First-principles data

When cubic AlBiO3 is calculated with revPBE, the incompressibility is 179 GPa.

When TaW2Mo [#47] is calculated with EAM (force field), the incompressibility is 262 GPa.

When Pb2GeSn [P-4m2] is calculated with MACE-MPA-0 (machine-learned potential), the incompressibility is 29 GPa.

We ran PET-OMat-S (machine-learned potential) on Na4HgAs2 [#166] and found that its incompressibility is 21 GPa.